Calculated properties

* amorphous InGaZnO4 of low density (5.24 g/cm³), O atom (bonded to 1 In, 2 Ga and 1 Zn; 3.30 Å from the defect) at an O vacancy holding one H (charge -1; as H on metal; the missing O was bonded to 2 In and 2 Zn; nearest metals In at 1.5 Å, In at 2.1 Å, Zn at 2.5 Å, Zn at 2.6 Å and Ga at 3.9 Å): LAK on r2SCAN geometries (remark: such values missed their lab check; a learned potential made the glass; metals trap two of the electrons, and in HSE06 such forms are almost never as stable as charge +1) quadrupole coupling C_Q of ¹⁷O 1.24 MHz